First-principles data

In3Ga2AlN6 (Cm), uniaxially strained by -1% along [001] / LDA / harmonic average of the effective mass of holes over crystal directions 0.276 m_0